We ran r²SCAN on VMn4B3 (I4/mcm) and found that its density is 6.70 g/cm³, its energy above competing phases is 91 meV/atom, its cohesive energy is 4.89 eV/atom and its states at Fermi level is 0.30 per eV per atom.
We ran r²SCAN+rVV10 on BiSbSe3 (R3m, #160) and found that its density is 6.69 g/cm³, its energy above competing phases is 14 meV/atom and its cohesive energy is 3.04 eV/atom.
We ran r²SCAN+rVV10 on Cu2NiWS6 (P1, #1) and found that its density is 4.50 g/cm³, its energy above competing phases is 106 meV/atom and its cohesive energy is 4.43 eV/atom.
When CuFe2O4 (C2/m) is calculated with r²SCAN+U, the density is 5.06 g/cm³ and the energy above competing phases is 137 meV/atom. Experimentally, CuFe2O4 (spinel) has a density of 5.35 g/cm³ (X-ray density).
We ran r²SCAN on MgAl2O4 (Pmn2_1, #31) and found that its density is 2.78 g/cm³, its energy above competing phases is 146 meV/atom and its cohesive energy is 6.00 eV/atom. Experiment gives MgAl2O4 (Fd-3m) a density of 3.58 g/cm³ (293 K) and a cohesive energy of 6.101 eV per atom.
We ran r²SCANh on Sr2ScO3 (Immm, #71) and found that its density is 4.65 g/cm³ and its energy above competing phases is 96 meV/atom.
When NiCu2GeP4 (P1, #1) is calculated with r²SCAN+rVV10, the density is 5.12 g/cm³, the energy above competing phases is 49 meV/atom, the cohesive energy is 4.13 eV/atom and the states at Fermi level is 0.22 per eV per atom.
We ran r²SCAN on LaYH4 (R-3m) and found that its density is 4.79 g/cm³, its energy above competing phases is 24 meV/atom, its cohesive energy is 3.64 eV/atom and its states at Fermi level is 0.27 per eV per atom.
When Ti3VB4 (Pm, #6) is calculated with GGA-PBEsol, the density is 4.94 g/cm³, the energy above competing phases is 13 meV/atom and the states at Fermi level is 0.48 per eV per atom.
When NiFe2TaO6 (P1) is calculated with r²SCAN+U, the density is 6.94 g/cm³ and the energy above competing phases is 50 meV/atom.
We ran r²SCAN on Hf6N (R-3, #148) and found that its density is 13.15 g/cm³, its cohesive energy is 6.75 eV/atom and its states at Fermi level is 0.74 per eV per atom.
We ran r²SCAN+U on Ca2TiF6 (P-3m1, #164) and found that its density is 3.50 g/cm³ and its energy above competing phases is 8 meV/atom.
We ran r²SCAN on NdCo3Ga2 (Cmmm, #65) and found that its density is 8.18 g/cm³, its energy above competing phases is 157 meV/atom and its states at Fermi level is 0.37 per eV per atom.
When HfSi2N4 (Cc, #9) is calculated with r²SCAN, the density is 5.63 g/cm³, the energy above competing phases is 121 meV/atom and the cohesive energy is 6.34 eV/atom.
We ran r²SCAN+rVV10 on Hg2GeBi4 (Pm, #6) and found that its density is 9.84 g/cm³, its energy above competing phases is 45 meV/atom, its cohesive energy is 2.20 eV/atom and its states at Fermi level is 0.16 per eV per atom.
When MoTcP2 (Pmm2, #25) is calculated with r²SCAN, the density is 7.50 g/cm³, the energy above competing phases is 55 meV/atom, the cohesive energy is 5.28 eV/atom and the states at Fermi level is 0.42 per eV per atom.
When RhNbF8 (P-1, #2) is calculated with r²SCAN+rVV10, the density is 4.33 g/cm³, the energy above competing phases is 13 meV/atom and the cohesive energy is 4.70 eV/atom.
When Ag2Ir2O5 (Cm, #8) is calculated with r²SCAN, the density is 10.25 g/cm³, the energy above competing phases is 28 meV/atom, the cohesive energy is 4.45 eV/atom and the states at Fermi level is 0.42 per eV per atom.
When KLaNiN2 (Cmce, #64) is calculated with r²SCAN, the density is 4.70 g/cm³, the energy above competing phases is 120 meV/atom and the cohesive energy is 4.39 eV/atom.
When MoIrAl3 (P-3m1, #164) is calculated with r²SCAN, the density is 7.27 g/cm³, the energy above competing phases is 273 meV/atom, the cohesive energy is 5.09 eV/atom and the states at Fermi level is 0.46 per eV per atom.
When LiBe4H4(BH4)5 (I-4, #82) is calculated with r²SCAN, the density is 0.59 g/cm³, the energy above competing phases is 33 meV/atom and the cohesive energy is 3.19 eV/atom.
We ran r²SCAN on Ca3La2N4 (C2/c, #15) and found that its density is 4.41 g/cm³, its energy above competing phases is 65 meV/atom and its cohesive energy is 4.84 eV/atom.
We ran r²SCAN+rVV10 on Ag2S2O5 (C2, #5) and found that its density is 4.82 g/cm³, its energy above competing phases is 31 meV/atom and its cohesive energy is 3.93 eV/atom.
When AlCr7O12 (P3) is calculated with r²SCAN+U, the density is 5.07 g/cm³ and the energy above competing phases is 40 meV/atom.
When Ge3MoN4 (P-6m2, #187) is calculated with r²SCAN, the density is 5.36 g/cm³, the energy above competing phases is 111 meV/atom, the cohesive energy is 4.71 eV/atom and the states at Fermi level is 0.09 per eV per atom.
When Zn5B12Sb11 (P1, #1) (NM calculation) is calculated with r²SCAN+rVV10, the density is 5.85 g/cm³, the cohesive energy is 4.05 eV/atom and the states at Fermi level is 0.052 per eV per atom.
We ran r²SCAN+rVV10 on TeSe2 (C2, #5) and found that its density is 5.48 g/cm³, its energy above competing phases is -5 meV/atom and its cohesive energy is 2.65 eV/atom.
We ran r²SCAN+U on AgMnSbO4F2 (P2_1/c, #14) and found that its density is 6.16 g/cm³ and its energy above competing phases is 17 meV/atom.
We ran r²SCAN on Zr3N4 (Cmcm) and found that its density is 6.38 g/cm³, its energy above competing phases is 31 meV/atom and its cohesive energy is 6.95 eV/atom. Experiment gives Zr3N4 (cubic (c-Zr3N4), I-43d) a density of 7.15 g/cm³.
When Bi2Se3 (Fddd, #70) is calculated with r²SCAN+rVV10, the density is 7.08 g/cm³, the energy above competing phases is 26 meV/atom and the cohesive energy is 3.05 eV/atom. Measurements on Bi2Se3 (R-3m) find a density of 7500 kg/m³ and a cohesive energy of 2.62 eV per atom (heats of formation).
When SnNb2Se4 (P-3m1, #164) is calculated with r²SCAN+rVV10, the density is 6.65 g/cm³, the energy above competing phases is 75 meV/atom, the cohesive energy is 4.79 eV/atom and the states at Fermi level is 0.64 per eV per atom.
When La2ScN3 (P63/mmc) is calculated with r²SCAN, the density is 5.27 g/cm³, the energy above competing phases is 189 meV/atom and the cohesive energy is 5.93 eV/atom.